{"formula": "trigonal Hf2NS2", "sg": "P-3m1", "xc": "r²SCAN+rVV10", "density [g/cm³]": 8.34, "energy above competing phases [meV/atom]": 139, "cohesive energy [eV/atom]": 6.65, "states at Fermi level [per eV per atom]": 0.21}
{"formula": "Li6FeCl8 Suzuki phase", "xc": "r2SCAN", "density [g/cm³]": 2.35, "energy above competing phases [meV/atom]": 2, "cohesive energy [eV/atom]": 3.51}
{"formula": "Si2ON2", "sg": "Pbca", "observed": "Si2ON2 (sinoite, Cmc21): density 2.84 g/cm³ (calculated density)", "xc": "PBE", "density [g/cm³]": 2.83, "energy above competing phases [meV/atom]": 17, "cohesive energy [eV/atom]": 6.15}
{"formula": "triclinic BaYFe4O8", "sg": "P1", "xc": "r²SCAN+U", "density [g/cm³]": 4.91, "energy above competing phases [meV/atom]": 34}
{"formula": "IrF3", "sg": "R-3c", "case": "no spin", "xc": "r2SCAN", "density [g/cm³]": 8.56, "cohesive energy [eV/atom]": 3.97}
{"formula": "rhombohedral SrHgHf2O6", "sg": "R32", "xc": "PBE", "density [g/cm³]": 8.97, "energy above competing phases [meV/atom]": 59, "cohesive energy [eV/atom]": 6.04}
{"formula": "orthorhombic UNb3B6", "sg": "Amm2", "xc": "PBE", "density [g/cm³]": 8.82, "cohesive energy [eV/atom]": 7.14, "states at Fermi level [per eV per atom]": 0.60}
{"formula": "Sc2ZrAs2Se2", "sg": "P2/c", "xc": "r²SCAN+rVV10", "density [g/cm³]": 5.08, "energy above competing phases [meV/atom]": 79, "cohesive energy [eV/atom]": 5.28, "states at Fermi level [per eV per atom]": 0.06}
{"formula": "Cu2FeO4", "sg": "Fd-3m", "xc": "r2SCAN", "density [g/cm³]": 5.83, "energy above competing phases [meV/atom]": 20, "cohesive energy [eV/atom]": 4.43, "states at Fermi level [per eV per atom]": 0.52}
{"formula": "tavorite-type basic iron sulfate", "xc": "r2SCAN", "density [g/cm³]": 3.30, "energy above competing phases [meV/atom]": -9, "cohesive energy [eV/atom]": 4.47}
{"formula": "monoclinic BiOBr (bismuth oxide bromide)", "sg": "C2/m", "observed": "BiOBr (tetragonal, P4/nmm): density 8.082 g/cm³ (288 K)", "xc": "PBE", "density [g/cm³]": 7.02, "energy above competing phases [meV/atom]": 67, "cohesive energy [eV/atom]": 3.40}
{"formula": "Li2MnGe", "sg": "F-43m", "xc": "r2SCAN", "density [g/cm³]": 3.97, "cohesive energy [eV/atom]": 2.89}
{"formula": "Cs2KMoF6", "sg": "Fm-3m", "observed": "density 4.32 g/cm³ (elpasolite, powder)", "xc": "r2SCAN", "density [g/cm³]": 4.39, "energy above competing phases [meV/atom]": -59, "cohesive energy [eV/atom]": 4.26}
{"formula": "monoclinic BeSiO3", "sg": "Cc", "xc": "r2SCAN", "density [g/cm³]": 2.39, "cohesive energy [eV/atom]": 6.30}
{"formula": "orthorhombic perovskite sodium magnesium fluoride", "observed": "density 3.058 g/cm³ (orthorhombic perovskite, 298 K)", "xc": "r2SCAN", "density [g/cm³]": 3.12, "energy above competing phases [meV/atom]": -31, "cohesive energy [eV/atom]": 4.60}
{"formula": "orthorhombic CePtSn", "sg": "Pnma", "xc": "r2SCAN", "density [g/cm³]": 10.75, "energy above competing phases [meV/atom]": -88, "cohesive energy [eV/atom]": 5.42, "states at Fermi level [per eV per atom]": 0.78}